DFT results

According to LAK on r²SCAN geometries, an In atom (bonded to 5 O at 2.04 to 2.24 Å) in In-Ga-Zn oxide (amorphous, 3:2:1 metal atomic ratio) (pristine, quenched model 6) (remark: such values missed their lab check, which had only other elements; a learned potential made the glass) has a quadrupole coupling C_Q of ¹¹⁵In of -278 MHz. According to HSE06 on r²SCAN geometries, an In atom (bonded to 5 O; 3.07 Å from the defect) at interstitial H (charge -1; as H on metal; nearest metals Zn at 1.6 Å, Zn at 1.8 Å, Zn at 2.9 Å, In at 2.9 Å and In at 3.1 Å) in amorphous In-Zn oxide (In:Zn = 2:1) (remark: such values missed their lab check, which had only other elements; a learned potential made the glass; usually not the lowest form at this charge) has a quadrupole coupling C_Q of ¹¹⁵In of -252 MHz. At the LAK on r²SCAN geometries level, an In atom (bonded to 6 O at 2.07 to 2.42 Å) in amorphous In-Ga-O with In:Ga = 2:1 (pristine, quenched model 5) (remark: such values missed their lab check, which had only other elements; a learned potential made the glass) shows a quadrupole coupling C_Q of ¹¹⁵In of 169 MHz.